Computed values

According to GGA-PBEsol, TaSi₂ (Pnma) has a N(E) within ~0.4 eV of EF of 0.436 states/eV per atom.
At the MS0 level, ScHf₂As (Cmcm) shows a N(E) within ~0.4 eV of EF of 0.760 states/eV per atom.